DFT results

Crystal, Symmetry, Case, Method, Remark, Result
Sr2Pd3AuSnGe3, Cm, -, DFT-PBEsol, -, formation enthalpy -0.68 eV atom⁻¹
Hf3Cu, P4/mmm, -, DFT-r2SCAN, -, lattice parameter along the a axis 3.150 Å; c 7.836 Å; density 12.79 g/cm^3; mean nearest-neighbour (NN) spacing 2.896 Å; min. internuclear distance 2.821 Å
Nb3Mo3SnGe, R3, "neutral germanium antisite on the molybdenum site, 32-atom cell, from the pure elements", DFT-r2SCAN, -, E_form 1.65 eV
Ti2CoIn(110) surface, C2/m, 9.0 Å film, r2SCAN+rVV10, -, calculated electronic band gap 0.00 eV
2H-NbS2, P63/mmc, "Br substituting for S, 25% Br", SG4, -, D(E) averaged from about 0.4 eV below to about 0.4 eV above E_F 0.438 states/eV per atom
alpha-NdB3O6(100) surface, -, 7.9 Å film, DFT-PBEsol, -, net magnetic moment μ 0.30 Bohr magnetons per atom
In3P2As(100) surface, Pmn21, 8.4 Å film, DFT-HSE06, -, EA 3.75 eV
Ti6MoCo5(010) surface, Cmmm, 18.8 Å film, vdW-DF-C09, -, work function φ 3.84 eV
MgTi4InC2, P-6m2, -, DFT-r2SCAN, -, D(E) averaged from about 0.4 eV below to about 0.4 eV above E_F 0.546 states/eV per atom
YMn2Si2, I4/mmm, "(100) surface, 5.8 Å film", PET-OMat-S (machine-learned potential), -, surface energy per unit area 1.91 J m⁻²
Rh3Te8, R-3, "phosphorus on the tellurium site (4-fold site), 1 in 24", vdW-DF-cx, doubtful: it includes the strain energy of another functional's geometry, substitutional energy 0.12 eV
Ba2Sr6Ca(100) surface, C2/m, 12.6 Å film, DFT-PBEsol, -, surface energy per unit area 0.46 J m⁻²
Cd3ZnS2Te2, Pmm2, "neutral cadmium vacancy defect (next to 4 Te), 32-atom cell", r2SCAN+rVV10, "doubtful: the moment doesn't fit the electron count, so bands are partly filled on this k-mesh", total spin moment per cell 0.667 μ_B; maximum atom-resolved spin moment 0.174 μ_B
Ti8V4Pd3Au, Cm, -, DFT-PBEsol, -, volume 14.9 Å³ per atom
Mg3RhZn8, R3m, -, DFT-r2SCAN, doubtful, D(E) averaged from about 0.4 eV below to about 0.4 eV above E_F 0.213 states/eV per atom
Ti4Ta4W3(110) surface, C2/m, 8.9 Å film, DFT-PBEsol, -, work function φ 4.40 eV